Formula	System	Method	Remark	Interatomic distance across the newly formed Ga–O bond in the relaxed product [Å]
OH-terminated amorphous HfO₂ (6.7 OH nm⁻²)	reaction O-H* + GaCl3 → O-GaCl2* + HCl, slab cell with a surface area of 1.19 nm²	r2SCAN+rVV10	one patch of a glass that a learned potential made	1.84